{"formula": "Al substituting for Ir at the metastable form of the coincidence interface of IrAl(110) with O-terminated α-quartz SiO2(0001)", "case": "most stable site, one antisite atom per 1.27 nm², matched at 10:6 surface cells, rotated by 0°, SiO2 strained by 1.4% and -0.6%", "xc": "r2SCAN", "remark": "an idealized interface, with no sites tried inside the SiO2; the partner has distorted; the clean interface may be only metastable; the host has moments that may be an artifact", "distance from the Al antisite atom to the nearest O atom [Å]": 1.94, "distance from the Al antisite atom to the nearest Ir atom [Å]": 2.54, "nearest-neighbour Al-Al distance of the antisite atom [Å]": 2.64, "Al-antisite Bader charge [e]": 2.20, "Voronoi volume of the Al antisite [Å3]": 16.1}